Computed values

baddeleyite (zirconia), substitutional Mg on the Zr site (Mg_Zr), M_tot = 1 μ_B at q = +1, M_tot = 0 μ_B at q = 0 | DFT-r2SCAN (remark: the same atoms are lower as another defect; such energies were too low in their lab check) | vertical emission energy if radiative (electron capture at charge +1) 2.71 eV